According to DFT-r2SCAN, MnHf₂MoN₂ (#99) has a bulk modulus B0 of 194 GPa.